First-principles data

Ta7Mo (P4/mmm), Re substituting for Mo, 1 out of 4 by hybrid DFT (HSE06) => density of states within about 0.4 eV of the Fermi energy 0.959 states/eV per atom
Ti5Co3Al2(110) surface (P4/mmm), d_slab = 6.1 Å by BEEF-vdW (remark: doubtful: it includes the strain energy of another functional's geometry) => surface energy 1.85 J/m2
ordered Ba0.75Sr0.25 (C2/m) by vdW-DF (remark: doubtful: it includes the strain energy of another functional's geometry) => formation energy from the elements 0.16 eV/atom
CdSn2S3 (Imm2), sheet, 2 layers by rVV10 => cleavage energy 0.53 J/m2
ordered Ta0.75Nb0.25 (P4/mmm), neutral Ta vacancy (next to 8 Ta), 32-atom supercell by DFT (r2SCAN) => avg. 1NN radial relaxation around the defect (+ outward, − inward) -0.146 Å, maximum atomic displacement in the host lattice 0.147 Å
Zn2In2O5 (R3m) by DFT-PBEsol => formation energy from the elements -1.48 eV/atom
Rb2KAg3Sb2 (R-3m), Sr substituting for K, 1 out of 4 by DFT (r2SCAN) (remark: doubtful) => substitutional energy 0.62 eV
Mn2Sn3Pb (Fmm2) by MACE-MPA-0 (machine-learned potential) => average volume per atom 21.5 Å³/atom
Ag4CdHgSn2S4Se4 (P1) by hybrid DFT (HSE06) => avg. distance from Hg to its 4 NNs 2.640 Å
BaAl2S4 (P4/nbm) by PET-MAD-S 1.6 (machine-learned potential) => G_VRH 21.34 GPa, aggregate Young's modulus Y (VRH) 53.28 GPa, single-crystal elastic constant C11 58.73 GPa, single-crystal elastic constant C12 18.81 GPa, single-crystal elastic constant C13 16.18 GPa, single-crystal elastic constant C33 107.1 GPa
B2PSb (R3m), Ge substituting for Sb, 1 out of 7 by LAK => theoretical largest energy gap near the Fermi level 0.703 eV, theoretical E_gap (HOMO-LUMO) 0.000 eV
GaAlBi2 (R3m), neutral Bi vacancy (next to 3 Al and 1 Ga), 28-atom cell, from the pure elements by PET-MAD-S 1.6 (machine-learned potential) => defect formation energy 2.67 eV
ZrIrCoZn(110) surface (F-43m), d_slab = 8.7 Å by DFT (r2SCAN) => surface energy 2.07 J/m2
Mo2RuTe4 (P1), neutral Te-on-Mo antisite (site 3 of 4), 28-atom cell by DFT (r2SCAN) => avg. 1NN radial relaxation around the defect (+ outward, − inward) 0.178 Å, maximum atomic displacement in the host lattice 0.503 Å
BiAsSe2Te (C2/m) by HSE06+D3(BJ) => theoretical band-gap energy 0.82 eV
Mg2Tl (P-62m), (10-10) surface, 21.1 Å film by DFT (r2SCAN) => electron work function 3.86 eV
Ba2Au3Si (Pmm2), neutral Au vacancy (next to 2 Si), 24-site supercell, all Δμ = 0 relative to the elemental phases by r2SCAN+rVV10 => defect formation energy 1.65 eV
BaCuAs (P63/mmc), neutral F at an interstitial site, 24-atom supercell by DFT (LDA) => density of states within about 0.4 eV of the Fermi energy 0.213 states/eV per atom
Zr3Se4(110) surface (C2/m), d_slab = 10.4 Å by DFT (LDA) => density of states within about 0.2 eV of the Fermi energy 0.642 states/eV per atom
Sr3As2 (Immm) by r2SCAN+rVV10 => average volume per atom 39.8 Å³/atom
Au6GeBi2(0001) surface (P-3m1), d_slab = 11.6 Å by SCAN+rVV10 => electron work function 5.05 eV
CsAu2As (Cmcm) by N12 => electron band mass 0.26 m₀
MgLa2SnO6(11-20) surface (R-3), d_slab = 5.7 Å by hybrid DFT (HSE06) => surface energy 1.02 J/m2
ordered In0.4Ga0.4Al0.2N(100) surface (C2), d_slab = 3.7 Å by hybrid DFT (HSE06) => theoretical E_g (direct) 2.125 eV
Au2Ag7InSn2 (P3m1), neutral In vacancy, 48-atom supercell by DFT (r2SCAN) => density of states within about 0.4 eV of the Fermi energy 0.294 states/eV per atom
CoGa5 (I4/mcm) by DFT (r2SCAN) => a 6.364 Å, c-axis lattice parameter 9.228 Å
ordered In0.4Ga0.6Sb(100) surface (I-4m2), d_slab = 8.9 Å by r2SCAN+rVV10 => theoretical band-gap energy 0.68 eV; vs experimental value: bulk In0.4Ga0.6Sb (alloy, F-43m): band gap = 0.4 eV (polycrystal, 300 K, electrical and optical)
Sc4Cu2ZnAl (R-3m), neutral Cu vacancy, 32-atom supercell by hybrid DFT (HSE06) => density of states within about 0.4 eV of the Fermi energy 0.549 states/eV per atom
ordered AgAl0.5Ga0.5S0.5Se1.5 (P1) by hybrid DFT (HSE06) => theoretical band-gap energy 2.06 eV
Sn2GeTeSe3 (Cm) by DFT-PBEsol => average volume per atom 26.2 Å³/atom
ordered Ta0.5Nb0.5Co4Al (P3m1), neutral Co vacancy (site 2 of 4), 36-site supercell, all Δμ = 0 relative to the elemental phases by SevenNet-l3i5 (machine-learned potential) => defect formation energy 1.34 eV
PdAg3(0001) surface (P63/mmc), d_slab = 11.6 Å by HISS (remark: doubtful) => electron work function 4.46 eV